Within r2SCAN, potassium lithium thallium chloride (K2LiTlCl6) in Fm-3m is found to have a lowest zone-centre optic mode frequency (negative when imaginary) of -62.64 cm-1, a ⟨ε∞⟩ of 3.022, an orientationally averaged refractive index in the long-wavelength limit of 1.738 and an optical birefringence (extraordinary minus ordinary) of 0.000.
Within r2SCAN, SrLi2SiSSe3 in Cm is found to have a lowest zone-centre optic mode frequency (negative when imaginary) of 82.04 cm-1.
Within PBEsol, CaInF6 in Fm-3m is found to have a lowest zone-centre optic mode frequency (negative when imaginary) of 34.89 cm-1.
Within LDA, cadmium mercury telluride (CdHg2Te3) in Cmc21 is found to have a lowest zone-centre optic mode frequency (negative when imaginary) of 21.45 cm-1.
RhIn2 in P4/mmm was studied in SevenNet-0 (machine-learned potential), where its lowest zone-centre optic mode frequency (negative when imaginary) equals 51.25 cm-1.
intermetallic Zn2Cu in P4/nmm was studied in HISS, where its lowest zone-centre optic mode frequency (negative when imaginary) equals 82.77 cm-1.
Within PBEsol, cadmium mercury zinc telluride (Cd2HgZnTe4) in Cm is found to have a lowest zone-centre optic mode frequency (negative when imaginary) of 23.63 cm-1.
ilmenite-type CaSnO3 (-3% strain along the [11-20] axis, no transverse cell relaxation) was studied in HSE06, where its lowest zone-centre optic mode frequency (negative when imaginary) equals 161.2 cm-1.